The reaction SiHCl3 → SiHCl2* + Cl* (opening one of the surface's Si-Si bonds) on H-capped silicon (100)-(2×1) surface, one H on each atom of the dimers (surface cell area 1.18 nm², p = 10 Pa) was studied in transition-state theory on rev-vdW-DF2//r²SCAN+rVV10 (remark: this method missed its lab check on sticking probabilities; a lower path may exist; with estimated vibrations), where its log10(r_net / s⁻¹) per site at 150 °C, competing reactions neglected equals -23.9, its log10(r_net / s⁻¹) per site at 250 °C, competing reactions neglected equals -19.2, its log10(r_net / s⁻¹) per site at 350 °C, competing reactions neglected equals -16.0 and its log10(r_net / s⁻¹) per site at 450 °C, competing reactions neglected equals -13.7.